Simulation summary

r²SCAN+rVV10 gives C2H6 adsorbed on Ru(0001), with a full layer of H in fcc hollows (coverage 0.99 per nm², intact) a smallest interatomic distance between non-bonded adsorbate H and surface Ru atoms of 3.09 Å, a largest C-H bond length change upon adsorption of 0.002 Å and a largest C-C bond length change, adsorbed minus free molecule of -0.001 Å.